We ran AMSET without the carriers' screening of phonons (r²SCAN's bands fitted to HSE06's, with spin-orbit coupling) on HgGa4P4Se (space group R3m) and found that its share of polar phonons in the pure crystal's scattering of electrons at 600 K is 93 %, its ratio of the best axis's peak power factor with electrons at 600 K by AMSET to the worst axis's at that doping is 2.6, its peak power factor with electrons at 600 K by AMSET along the best axis is 44.0 μW/(cm K²), its conductivity with 10¹⁹ electrons per cm³ at 600 K by AMSET is 178 S/cm and its mobility with 10¹⁹ electrons per cm³ at 600 K by AMSET is 111 cm²/(V s). When DyTaON₂ (space group Pna2₁) is calculated with r2SCAN meta-GGA, the volume is 12.3 Å³ per atom. When Ca₄CdO₅ (space group I4/m) is calculated with r2SCAN meta-GGA, the shear modulus is 75 GPa and the Young's modulus is 186 GPa. We ran r²SCANh on Ba3ScBi3 (space group C2/m) and found that its net magnetic moment is 0.00 μB per atom.